Q: What does GW (G₀W₀@PBE) give for zinc-blende AlAs (space group F-43m) (sheared by +2.25% between the [110] and [001] axes)?
A: The theoretical bandgap is 1.95 eV.
Experimentally, unstrained AlAs (F-43m) has a band gap of 2.16 eV (approximate).

Task: estimate the HSE06@PBE result for NbLuO4 (space group P-4m2).
Answer: theoretical bandgap 3.93 eV